Simulation summary

[PBEsol] Au₄AgIn₂Sn [Pmm2], -2.25% uniaxial deformation along [100], cell otherwise fixed: density of states within about 0.2 eV of the Fermi energy = 0.319 states/eV per atom, strain-induced change in total energy = 3.225 meV per atom, uniaxial stress (tension positive) = -2.327 GPa
[r2SCAN] Ca₂ZrFeO₆ [Fm-3m]: density of states within about 0.2 eV of the Fermi energy = 0.360 states/eV per atom, spin polarization near the Fermi level = -100 %, maximum local spin moment = 1.760 μ_B
[SCAN] Pd₃AgCoIn [P3m1]: density of states within about 0.2 eV of the Fermi energy = 1.190 states/eV per atom, spin polarization near the Fermi level = -70.57 %, maximum local spin moment = 2.168 μ_B
[LDA] CoNiAl₂ [P4/mmm]: density of states within about 0.2 eV of the Fermi energy = 0.569 states/eV per atom, Fermi velocity averaged over the Fermi surface = 3.839 10⁵ m/s